Computed values

r2SCAN+rVV10, averaged at 300 K run on Hf₂Pb₃O₉F₂ (space group C2/c) finished: direction-averaged hole mass = 3.65 m₀
Boltzmann equation in r2SCAN run on Zn₂CdK₂GeTe₆ (space group C2/c), temperature: 300 finished: κl,avg (300 K, phonon BTE, r2SCAN) = 0.28 W/m·K, lowest principal lattice thermal conductivity at 300 K from the phonon Boltzmann equation with r2SCAN force constants = 0.18 W/m·K, ratio of maximum to minimum directional lattice thermal conductivity at 300 K from the Boltzmann transport equation with the r2SCAN functional = 1.83, mean relative phonon linewidth at 300 K (r2SCAN) = 6.9 %, relative coherence contribution to the lattice thermal conductivity at 300 K (r2SCAN) = 57 %
r2SCAN, for the best-conducting or the mean polarisation run on Mg3Ga9O16 (space group P-4m2) finished: photon energy at which the interband ε2 reaches 1 for the best-conducting or the mean polarization = 1.04 eV, lowest plasmon energy for the electric field along the most conductive direction or averaged over directions = 1.06 eV
r2SCAN+D4 run on ZnCN2 (space group R-3m) finished: formation energy = -0.13 eV/atom